Simulation summary

When the Sr-Ca-Au-Ga compound SrCaAuGa [#38] is calculated with DFT-r2SCAN, the reflectance at 450 nm is 41 %, the reflectance at 550 nm is 59 %, the reflectance at 633 nm is 65 % and the reflectance at 650 nm is 65 %. We ran DFT-r2SCAN on CrFe5Ni6 [C2/m] and found that its shortest Ni–Ni bond length is 2.50 Å, its distance between the nearest chromium and iron atoms is 2.51 Å, its shortest Fe–Fe bond length is 2.51 Å and its distance between the nearest iron and nickel atoms is 2.51 Å. We ran DFT-r2SCAN on the Sr-Ir-Zn compound SrIr2Zn5 [#71] and found that its N(EF) with SOC is 0.37 per eV per atom. We ran r2SCAN+rVV10 on C2H7NO2S [#14] and found that its magnitude of the S quadrupole coupling constant is 5.01 MHz and its highest S NQR frequency is 2.75 MHz. We ran DFT-r2SCAN on the Sc-Mn-Al compound ScMn2Al4 [#139] and found that its magnitude of the Mn quadrupole coupling constant is 56.0 MHz, its highest Mn NQR frequency is 16.8 MHz, its electric field gradient Vzz at Al is -1.72 ×10²¹ V/m², its asymmetry parameter of the electric field gradient at Al is 0.16, its magnitude of the Al quadrupole coupling constant is 6.11 MHz and its highest Al NQR frequency is 1.82 MHz. We ran DFT-r2SCAN on the Ni-Au-Zn compound NiAu4Zn5 [#123] and found that its occupation n_3d per Ni atom is 9.1, its barycentre of the filled part of the Ni 3d band referenced to the Fermi energy is -1.61 eV, its occupation n_5d per Au atom is 9.8, its barycentre of the filled part of the Au 5d band referenced to the Fermi energy is -5.16 eV, its occupation n_3d per Zn atom is 10 and its barycentre of the filled part of the Zn 3d band referenced to the Fermi energy is -7.80 eV. We ran DFT-HSE06 on gallium chromium ruthenium oxide (GaCrRuO6) [#102] and found that its max abs(m) in Cr atomic spheres is 1.74 μ_B, its max abs(m) in Ru atomic spheres is 1.60 μ_B and its max abs(m) in O atomic spheres is 0.13 μ_B. When La2Au4ZnGa3 [P-4m2] is calculated with DFT-r2SCAN, the formation energy from the elements is -0.73 eV/atom. We ran DFT-r2SCAN on francium radium americium oxide (Fr2RaAm2O7) [#139] and found that its effective mass of holes in the a–b plane is 3.3 m0. When nickel iridium silicide (NiIrSi) [#216] is calculated with DFT-r2SCAN, the shear modulus of elasticity is 87.7 GPa, the Young's modulus (Y) is 234 GPa, the Poisson's coefficient ν is 0.33, the density ρ is 11.5 g/cm^3, the bulk modulus is 233 GPa and the universal anisotropy is 0.23. We ran r2SCAN+rVV10 on orthorhombic BaBr2 and found that its mean net atomic charge of Ba from Bader analysis is 1.57 e and its mean net atomic charge of Br from Bader analysis is -0.79 e. When copper manganese oxide (Cu2MnO4) [#141] is calculated with r2SCAN+U, the mn* parallel to the (001) plane is 1.0 m0 and the me*[001] is 21 m0.